First-principles data

Task: estimate the DFT-r2SCAN result for V4Na3O12 (P1).
Answer: compression modulus 61 GPa

Task: estimate the DFT-r2SCAN result for Mo3Cr (Fm-3m).
Answer: mean atomic volume 14.8 Å³/atom

Q: What does r2SCAN+U give for CoAs2O6 (P-31m) (remark: without LO-TO splitting)?
A: The top zone-centre optical mode is 742 cm⁻¹.

Task: estimate the Boltzmann equation in r2SCAN+rVV10 result for CuBe2GaTe4 (I-42m).
Answer: Wigner coherence term as a fraction of the total lattice thermal conductivity at 300 K (r2SCAN, Boltzmann transport) 0.32 %, lattice thermal conductivity anisotropy ratio κ_max/κ_min at 300 K (BTE, r2SCAN) 1.19, lowest directional κ_L at 300 K (r2SCAN, phonon BTE) 18.94 W/m·K, mean relative phonon linewidth at 300 K (dispersion-corrected r2SCAN) 0.6 % and r2SCAN BTE lattice thermal conductivity at 300 K, averaged over x, y and z 21.37 W/m·K